First-principles data

Calculations on HfGeO4 (hafnium germanate) (I41/a, tetragonal) (+2.25% shear deformation between [100] and [001]) with DFT (r2SCAN) (remark: doubtful) yield a directionally averaged hole effective mass (harmonic mean) of 1.411 m_0. Calculations on C1 Ge2 Si9 (P3m1, trigonal) with rev-vdW-DF2 yield an electronic density of states near the Fermi level (within about 0.4 eV) of 0.059 states/eV per atom. With PBE+U, we obtain for Ag3 Cl5 Cu2 (C2/m, monoclinic) a calculated E_g (direct) of 1.383 eV. Calculations on a two-dimensional (2D) nanosheet of I2 Te2 Y1 with PET-OMat-S (machine-learned potential) yield a lowest optical phonon frequency at Γ (imaginary shown as negative) of 19.51 cm-1. Calculations on Al2 Ni1 Ru1 (Cmmm, orthorhombic) (+3% strain applied along the [100] axis) with DFT-PBEsol yield an electronic density of states near the Fermi level (within about 0.2 eV) of 0.255 states/eV per atom, a strain energy of 8.259 meV atom⁻¹ and a longitudinal stress in uniaxial tension (+) or compression (−) of 6.900 GPa. With PET-OMat-S (machine-learned potential), we obtain for Hf1 S4 Sn1 (Cmmm, orthorhombic) ((001)-plane biaxial strain: +1%) a strain energy of 1.479 meV atom⁻¹ and a mean in-plane stress (negative in compression) of 1.000 GPa. With PET-MAD-S 1.6 (machine-learned potential), we obtain for W3MoSi8 (Cmmm) a cell volume per atom of 13.3 Å3/atom. Calculations on Al1 Ga1 O3 (R32, rhombohedral) with DFT-PBEsol yield a formation energy per atom of -2.54 eV atom⁻¹. With MACE-MPA-0 (machine-learned potential), we obtain for Mg1 O4 Sn2 Zn1 (Pmmm, orthorhombic) (remark: without LO-TO splitting) a highest Γ-point phonon frequency of 460 cm-1. Calculations on Fe2 Mn1 (C2/m, monoclinic) (+1.2% strain applied along the [001] axis) with DFT (LDA) yield a magnetization M of 0.00 Bohr magnetons per atom. Calculations on Fe1 O7 Rb3 Sn2 (C2/c, monoclinic) with PBE+U yield a calculated gap between occupied and unoccupied bands at the sampled k-points (may overestimate the band gap, reported as 0 below 0.1 eV) of 2.14 eV. With DFT-PBE, we obtain for TaAs (tantalum arsenide) (P-62m, hexagonal) an elastic stiffness coefficient c33 of 237.9 GPa, an elastic stiffness coefficient c44 of 63.65 GPa, a Poisson's ratio ν_H in the Hill approximation of 0.363, a polycrystalline longitudinal elastic wave velocity v_l of 4.278 km/s, a shear sound speed (polycrystalline) of 1.983 km/s and a Debye temperature Θ_D from the average sound velocity of 243.8 K. Calculations on Dy1 Y1 (P-6m2, hexagonal) with DFT (LDA) yield a cell volume per atom of 28.8 Å3/atom. Calculations on Ge1 O6 Si2 (C222, orthorhombic) ((001)-plane biaxial strain: +3%) with SevenNet-0+D3(BJ) (machine-learned potential) yield a cell volume per atom of 15.0 Å3/atom. Calculations on Al1 P2 Sb1 (R3m, rhombohedral) with DFT (LDA) yield a cell volume per atom of 24.8 Å3/atom. With DFT-PBE, we obtain for Pb2MgBr6 (P-3m1) a formation energy per atom of -1.07 eV atom⁻¹. Calculations on Co3 Ge1 Pt1 Si3 (R3, rhombohedral) with PET-MAD-S 1.6 (machine-learned potential) yield a cell volume per atom of 11.9 Å3/atom. With rev-vdW-DF2, we obtain for In2 N1 P1 (P-6m2, hexagonal) a mass per unit volume of 4.572 g/cc, an avg. NN distance r_NN of 2.302 angstrom, a lattice parameter along the a axis of 3.986 angstrom, a length of lattice vector c of 7.247 angstrom and a mean bond length between the In site and its 3 nearest neighbours of 2.302 angstrom. With DFT (r2SCAN), we obtain for Ti7CN6 (R-3m) (-3.6% uniaxial strain along [1-100]) a mean ε_trans of 0.865 %. With GFN1-xTB (tight binding), we obtain for GeSi5 (P3m1) (at 2 GPa) a cell volume per atom of 21.8 Å3/atom. With DFT (LDA), we obtain for SnReS2Se2 (Cm) an electronic density of states near the Fermi level (within about 0.2 eV) of 0.678 states/eV per atom, a degree of spin polarisation around E_F of 7.63 % and a maximum local spin moment of 0.591 μB. Calculations on O4 Si1 Sn1 (Cmmm, orthorhombic) (keeping the GeSiO4 lattice) with DFT (LDA) yield an avg. NN distance r_NN of 1.742 angstrom and a mean bond length between the Sn site and its 6 nearest neighbours of 1.935 angstrom. Calculations on K4 P2 Zn1 (R-3m, rhombohedral) with HSE06@PBE yield a calculated E_g (direct) of 1.641 eV. With PET-OMAD-S (machine-learned potential), we obtain for K2S3 (potassium trisulfide) (Pnma, orthorhombic) a bulk modulus of 18 GPa.